DFT results

In experiments on Pd2B (orthorhombic, Pnnm), the density is 9.93 g/cm³ (theoretical density). At the r2SCAN level, Pd$_2$B in P6$_3$/mmc shows a density of 9.937 g/cm^3, a nearest-neighbor distance averaged over all atoms of 2.165 Å, a unit-cell edge length a of 2.906 Å, a c-axis lattice parameter of 10.22 Å and an average distance from the Pd site to its 3 nearest neighbors of 2.165 Å.